formula	symmetry	theory	imaginary part of the interband dielectric function at 0.5 eV	imaginary part of the interband dielectric function at 0.75 eV	imaginary part of the interband dielectric function at 1 eV	imaginary part of the interband dielectric function at 1.25 eV	imaginary part of the interband dielectric function at 1.5 eV	imaginary part of the interband dielectric function at 2 eV
Y2MgSnN	#123	r2SCAN	26	13	9.1	7.3	6.9	10